First-principles data

Calculations on Cs2TcBr4I2(100) surface (space group I4/mmm) (d_slab = 3.9 Å) with r²SCAN yield a mean NN distance of 2.814 Å, a distance between the top and bottom atomic planes of the slab of 3.568 Å and a closest atom–atom distance of 2.521 Å.

With HSE, we obtain for Zn2SnSiAs4(100) surface (space group I-42m) (d_slab = 14.2 Å) a mean NN distance of 2.431 Å, a distance between the top and bottom atomic planes of the slab of 14.30 Å and a closest atom–atom distance of 2.374 Å.

With r²SCAN, we obtain for the (010) surface of Y6N5F (space group C2/m) (5.2 Å film) a mean NN distance of 2.392 Å, a distance between the top and bottom atomic planes of the slab of 3.627 Å and a closest atom–atom distance of 2.335 Å.

With r²SCAN, we obtain for the (10-10) surface of TiAl2 (space group P63/mmc) (8.8 Å film) a mean NN distance of 2.624 Å, a distance between the top and bottom atomic planes of the slab of 7.909 Å and a closest atom–atom distance of 2.412 Å.

Calculations on PuOs2Si2(100) surface (space group I4/mmm) (d_slab = 6.1 Å) with GGA-PBEsol yield a mean NN distance of 2.509 Å, a distance between the top and bottom atomic planes of the slab of 4.193 Å and a closest atom–atom distance of 2.313 Å.

Calculations on Ta5Cr(110) surface (space group C2/m) (d_slab = 9.1 Å) with r²SCAN yield a mean NN distance of 2.608 Å, a distance between the top and bottom atomic planes of the slab of 7.824 Å and a closest atom–atom distance of 2.472 Å.

Calculations on Rh(001) surface (space group Fm-3m) (d_slab = 13.2 Å) with r²SCAN yield a mean NN distance of 2.658 Å, a distance between the top and bottom atomic planes of the slab of 11.26 Å and a closest atom–atom distance of 2.635 Å.

Calculations on the (110) surface of Fe2IrAl3 (space group P4/mmm) (8.2 Å film) with GGA-PBEsol yield a mean NN distance of 2.481 Å, a distance between the top and bottom atomic planes of the slab of 6.617 Å and a closest atom–atom distance of 2.447 Å.